Simulation summary

Compound & Symmetry & Case & Theory & Near-Fermi-level density of states (DOS, window half-width ≈ 0.2 eV) [states/eV per atom] & ΔE vs. the undeformed cell [meV per atom] & Uniaxial stress (tension positive) [GPa] \\
\hline
Ti$_{2}$CoPd$_{2}$Si$_{4}$ & No. 164 & uniaxial [11$\bar{2}$0] strain of +1.6% & LDA & 0.567 & 1.821 & 2.556 \\